Crystal	Space group	Case	Method	Result
tetragonal TaWN	P4/nmm	Zr substituting for Ta, 1 out of 8	WC	density of states within about 0.4 eV of the Fermi level 0.269 states/eV per atom
monoclinic Ag3Al5(0 1 0) slab	Cm	4.4 Å thick	r2SCAN	surface energy 0.98 J/m²